Computed values

Calculations on Ag replacing Mg (Ag<sub>Mg</sub>) in MgTa<sub>3</sub>B<sub>8</sub> (P6/mmm) (sublattice concentration 1/4) with HSEsol yield a near-Fermi-level density of states (DOS, window half-width ≈ 0.4 eV) of 0.209 states/eV per atom.

With r2SCAN, we obtain for Sc2Mn3Al (R-3m) a near-Fermi-level density of states (DOS, window half-width ≈ 0.4 eV) of 0.847 states/eV per atom.

With HISS, we obtain for Hg replacing Au (Hg<sub>Au</sub>) (site 2 of 3) in Au<sub>3</sub>Cu (C2/m) (sublattice concentration 1/24) a near-Fermi-level density of states (DOS, window half-width ≈ 0.4 eV) of 0.236 states/eV per atom.

With PBEsol+SOC, we obtain for NiAgAl<sub>2</sub> (P4/mmm) a near-Fermi-level density of states (DOS, window half-width ≈ 0.4 eV) of 0.274 states/eV per atom.

Calculations on H replacing O (H<sub>O</sub>) in NbO (niobium monoxide) (Pm-3m) (sublattice concentration 1/12) with PBEsol yield a near-Fermi-level density of states (DOS, window half-width ≈ 0.4 eV) of 0.388 states/eV per atom.

Calculations on RuRhAl<sub>12</sub> (Amm2) with r2SCAN yield a near-Fermi-level density of states (DOS, window half-width ≈ 0.4 eV) of 0.291 states/eV per atom.

Calculations on a neutral Sn monovacancy (V<sub>Sn</sub>) (site 2 of 3) in ordered Sn<sub>0.3</sub>Si<sub>0.7</sub> (Imm2) (30-atom simulation cell) with HSE06 yield a near-Fermi-level density of states (DOS, window half-width ≈ 0.4 eV) of 0.080 states/eV per atom.

Calculations on a neutral Xe interstitial defect (Xe<sub>i</sub>) in cubic Yb<sub>4</sub>As<sub>3</sub> (28-atom simulation cell) with MS2 yield a near-Fermi-level density of states (DOS, window half-width ≈ 0.4 eV) of 0.345 states/eV per atom.

Calculations on In replacing Bi (In<sub>Bi</sub>) in Sr<sub>4</sub>GaBi (C2/c) (sublattice concentration 1/4) with r²SCAN+SOC yield a near-Fermi-level density of states (DOS, window half-width ≈ 0.4 eV) of 0.673 states/eV per atom.

With HSE06, we obtain for In2BiO5 (C2/c) (remark: doubtful: the cell's symmetry or starting geometry may have kept it from a lower structure) a near-Fermi-level density of states (DOS, window half-width ≈ 0.4 eV) of 0.200 states/eV per atom.

Calculations on a neutral Zr-on-In antisite (Zr<sub>In</sub>) in Zr<sub>4</sub>Au<sub>3</sub>In (P4/mmm) (32-atom simulation cell) with r2SCAN yield a near-Fermi-level density of states (DOS, window half-width ≈ 0.4 eV) of 0.967 states/eV per atom.

With PBEsol, we obtain for Bi replacing Te (Bi<sub>Te</sub>) in In<sub>2</sub>Te (P-3m1) (sublattice concentration 1/9) (remark: doubtful) a near-Fermi-level density of states (DOS, window half-width ≈ 0.4 eV) of 0.297 states/eV per atom.

Calculations on Zn replacing Co (Zn<sub>Co</sub>) in LaRh<sub>2</sub>CoB (P2/m) (sublattice concentration 1/6) with HSE06 (remark: doubtful: the cell isn't fully relaxed) yield a near-Fermi-level density of states (DOS, window half-width ≈ 0.4 eV) of 0.289 states/eV per atom, a spin polarisation of the electronic states near the Fermi level of -15.07 %, a total magnetization of the cell of 7.916 Bohr magnetons and a largest atomic spin magnetic moment of 1.840 Bohr magnetons.

With MS1, we obtain for Cl replacing Se (Cl<sub>Se</sub>) (site 4 of 6) in ordered PtSe<sub>1.2</sub>Te<sub>0.8</sub> (P3m1) (sublattice concentration 1/18) a near-Fermi-level density of states (DOS, window half-width ≈ 0.4 eV) of 0.318 states/eV per atom.

With r²SCAN+D3(BJ), we obtain for As substituting for Se (next to 3 Zr) in Hf2ZrSe2Te4 (P3m1) (1 in 8) a near-Fermi-level density of states (DOS, window half-width ≈ 0.4 eV) of 0.174 states/eV per atom.

With SCAN+rVV10, we obtain for Ag substituting for Pd in MgPt5Pd2 (C2/m) (1 in 8) a near-Fermi-level density of states (DOS, window half-width ≈ 0.4 eV) of 0.815 states/eV per atom.